Computed values

crystal; space group; system; method; remark; result
Sb2SSeTe; -; neutral Se on the Sb site (next to 3 S and 3 Se) in a sheet, supercell size: 35 atoms; PBE; -; "net spin magnetic moment per cell 0.921 Bohr magnetons; maximum local spin moment 0.233 Bohr magnetons"
rhombohedral LaOF; R-3m; neutral La vacancy, 24-atom cell; WC; -; "net spin magnetic moment per cell 3 Bohr magnetons; maximum local spin moment 0.715 Bohr magnetons"
MgZn5O6; P3m1; Cu substituting for Zn (site 4 of 5), 1 in 15; PBEsol; -; "net spin magnetic moment per cell 0.999 Bohr magnetons; maximum local spin moment 0.556 Bohr magnetons"
GeSi5N8; Pm, monoclinic; C substitutional on N (site 6 of 8), 1 of 24 replaced; r2SCAN; -; "net spin magnetic moment per cell 1 Bohr magnetons; maximum local spin moment 0.408 Bohr magnetons"
Rb2PtI6; Fm-3m, cubic; Se substitutional on I, 1 of 24 replaced; PBEsol; doubtful: the moment doesn't fit the electron count, so bands are partly filled on this k-mesh; "net spin magnetic moment per cell 1.153 Bohr magnetons; maximum local spin moment 0.470 Bohr magnetons"
K3SbSe4; R3c; Si substituting for Sb, 1 in 4; RPBE+D3; -; "net spin magnetic moment per cell 0.999 Bohr magnetons; maximum local spin moment 0.192 Bohr magnetons"
GaAl2As3; P3m1, trigonal; Mg substitutional on Ga, 1 of 4 replaced; r2SCAN; doubtful; "net spin magnetic moment per cell 0.222 Bohr magnetons; maximum local spin moment 0.028 Bohr magnetons"
Ge3N4; P31c, trigonal; neutral N self-interstitial, supercell size: 28 atoms; LDA; -; "net spin magnetic moment per cell 1 Bohr magnetons; maximum local spin moment 0.173 Bohr magnetons"
NiBr2; R-3m; In substituting for Ni, 25% In; PBE+D3(BJ); -; "net spin magnetic moment per cell 5.016 Bohr magnetons; maximum local spin moment 1.253 Bohr magnetons"
Sc3InGa2N6; P3m1, trigonal; neutral Ga vacancy (site 1 of 2), supercell size: 48 atoms; r2SCAN; doubtful: the moment doesn't fit the electron count, so bands are partly filled on this k-mesh; "net spin magnetic moment per cell 2.375 Bohr magnetons; maximum local spin moment 0.500 Bohr magnetons"
NaSbTe2; R-3m, rhombohedral; neutral Cu at an interstitial site, supercell size: 28 atoms; PBE0; doubtful; net spin magnetic moment per cell 1 Bohr magnetons
CdBeSeTe; P3m1, trigonal; Bi substitutional on Se, 1 of 9 replaced; PBEsol+D3(BJ); doubtful: the moment doesn't fit the electron count, so bands are partly filled on this k-mesh; "net spin magnetic moment per cell 0.749 Bohr magnetons; maximum local spin moment 0.247 Bohr magnetons"
SnC3O8; C2, monoclinic; Al substitutional on C (site 1 of 2), 1 of 6 replaced; LDA; -; "net spin magnetic moment per cell 1 Bohr magnetons; maximum local spin moment 0.363 Bohr magnetons"
GeSiO4; C2221; Ga substituting for Ge, 1 in 4; LDA; -; "net spin magnetic moment per cell 1 Bohr magnetons; maximum local spin moment 0.179 Bohr magnetons"
H4PF; P63mc, hexagonal; O substitutional on F, 1 of 6 replaced; r2SCAN; -; "net spin magnetic moment per cell 1 Bohr magnetons; maximum local spin moment 0.093 Bohr magnetons"
CsCNS; Pnma; Sb substituting for S, 25% Sb; r2SCAN; -; net spin magnetic moment per cell 1 Bohr magnetons
AuCrO2; C2/m, monoclinic; neutral Cr on the Au site, supercell size: 32 atoms; r2SCAN+rVV10; -; "net spin magnetic moment per cell 5 Bohr magnetons; maximum local spin moment 3.063 Bohr magnetons"
3C-SiC; F-43m; P substituting for C, 1 in 16; LDA; doubtful; "net spin magnetic moment per cell 0.000 Bohr magnetons; maximum local spin moment 0.000 Bohr magnetons"
BaInBO3F2; P-62c; Zn substituting for B, 1 in 6; r2SCAN; -; "net spin magnetic moment per cell 1 Bohr magnetons; maximum local spin moment 0.191 Bohr magnetons"
ZrHfO4; P-4m2, tetragonal; neutral Zr vacancy, +1% biaxial strain in the (001) plane, 24-atom supercell; PBEsol; -; "net spin magnetic moment per cell 4 Bohr magnetons; maximum local spin moment 0.553 Bohr magnetons"
MnS; R-3m; Sb substituting for S, 1 in 14; PBEsol; doubtful: the moment doesn't fit the electron count, so bands are partly filled on this k-mesh; "net spin magnetic moment per cell 0.709 Bohr magnetons; maximum local spin moment 3.941 Bohr magnetons"
GaAlAs2; P3m1; neutral H interstitial, 36-atom cell; PBEsol; doubtful; "net spin magnetic moment per cell 0.373 Bohr magnetons; maximum local spin moment 0.042 Bohr magnetons"
BeBr2; P3121, trigonal; Al substitutional on Be, 1 of 9 replaced; PBE; -; "net spin magnetic moment per cell 0.998 Bohr magnetons; maximum local spin moment 0.222 Bohr magnetons"
Be3ZnO4; I-42m, tetragonal; neutral Zn vacancy, +0.5% biaxial strain in the (001) plane, 40-atom supercell; PW91; -; "net spin magnetic moment per cell 2 Bohr magnetons; maximum local spin moment 0.218 Bohr magnetons"